Simulation summary

Mg4AgIn5, (110) film, about 9 Å thick / HSE06 / work function 4.02 eV
tetragonal VMo2(001) surface (space group I4/mmm, tetragonal), 9.2 Å film / r²SCAN / work function 4.00 eV
WMoS3Se, bromine-for-selenium substitution in a sheet, 1 in 6 / rev-vdW-DF2 (remark: doubtful) / work function 3.95 eV
tetragonal Ag8In(001) surface (space group I4/mmm, tetragonal), 4.1 Å film / r²SCAN (remark: doubtful: the k-mesh, or the interpolation on it, may be too coarse) / work function 4.30 eV
Zr2VS4Te2, Bi substituting for Te (next to 2 V and 1 Zr) in a sheet, 1 in 6 / HSE06 (remark: doubtful: the k-mesh, or the interpolation on it, may be too coarse) / work function 5.86 eV
RbWCl6 (space group R-3m), (11-20) surface, 4.7 Å film / r2SCAN+SOC / work function 5.27 eV
tetragonal Ru3RhAl4(100) surface (space group I4/mmm, tetragonal), 6.3 Å film / r2SCAN+D3(BJ) / work function 4.77 eV
orthorhombic La5FeAg2(010) surface (space group Pbam, orthorhombic), 12.2 Å film / HISS+SOC / work function 3.08 eV
rhombohedral Cr2AlC (chromium aluminum carbide) (space group R3m, rhombohedral), (11-20) surface plane, 8.4 Å film / r²SCAN (remark: doubtful) / work function 4.11 eV
orthorhombic SrCaAuZn(010) surface (space group Amm2, orthorhombic), 8.6 Å film / PBEsol+D3 / work function 3.01 eV
MoCr, (110) film, about 10 Å thick, with W for the outermost Cr / v2-sregTM / work function 5.05 eV
Nb6VPd (space group I4/mmm), (100) surface, 9.1 Å film / r²SCAN / work function 4.36 eV